Calculated properties

With GLLB-SC, we obtain for a two-dimensional (2D) nanosheet of ZrSHCl (R3m) (2 monolayers) a conduction-band effective mass of 3.79 m₀.

Calculations on neutral V_La (6-fold site) in La5GaAl2 (I4/mcm) (32-atom supercell) with r²SCAN+SOC yield a mean density of states in a window of roughly ±0.4 eV centred on EF of 0.930 states/eV per atom.

With HISS, we obtain for Mo_Sb in ZrSbSe (C2/m) (on 1 of 10 sublattice sites) a mean density of states in a window of roughly ±0.4 eV centred on EF of 0.191 states/eV per atom.

Calculations on AgAu3Cu2Ga4 (Amm2) with PET-OMat-S (machine-learned potential) yield a cell volume per atom of 16.5 Å^3/atom.

Calculations on Cd substituting for Cu (next to 2 Al, 6 Cu and 4 Pt) in Pt4Cu5Al (P-1) (1 in 15) with optPBE-vdW yield a mean density of states in a window of roughly ±0.4 eV centred on EF of 0.342 states/eV per atom.

With r²SCAN+SOC, we obtain for the triclinic TlSbS2 (100) surface (film thickness 8.6 Å) an ionization energy of 5.23 eV.

With r²SCAN+D3(BJ), we obtain for neutral Li_i in KBaVF6 (P3m1) (27-atom host supercell, chemical potentials taken from the elemental phases) (remark: doubtful: it includes the strain energy of another functional's geometry) a ΔEf of -1.51 eV.

With DFT (PBEsol), we obtain for Fe substituting for Al in NiAs-type AlAs (P63/mmc) (1 in 18) a substitution energy of 0.98 eV.

With BEEF-vdW, we obtain for the (110) surface of GeTe2 (I-42d) (8.3 Å film) an electron affinity of 4.31 eV.

With DFT (PBEsol), we obtain for LaY3N4 (Pm-3m) a cell volume per atom of 15.3 Å^3/atom.

With DFT (PBEsol), we obtain for Co2CuPtNi3 (P-1) an average bond length from Cu to its 12 closest atoms of 2.510 Å.

Calculations on a two-dimensional (2D) nanosheet of YGaI4 (C2/m) (1 monolayer) with DFT-LDA yield a calculated Eg of 1.35 eV.

Calculations on the PdAu2In6 (001) surface (Immm) (film thickness 13.7 Å) with r2SCAN meta-GGA yield a mean density of states in a window of roughly ±0.2 eV centred on EF of 0.423 states/eV per atom.

With r2SCAN meta-GGA, we obtain for YPt2Pd3 (R-3m) a cell volume per atom of 16.4 Å^3/atom.

Calculations on the Ca3Mg4 (0001) surface (P63/m) (film thickness 10.9 Å) with HSE06 hybrid DFT (remark: doubtful: it includes the strain energy of another functional's geometry) yield an E_surf of 0.54 J/m^2.

With DFT (PBEsol), we obtain for the Hf5NbIn2 (100) surface (I4/mmm) (film thickness 4.3 Å) a work function φ of 4.11 eV.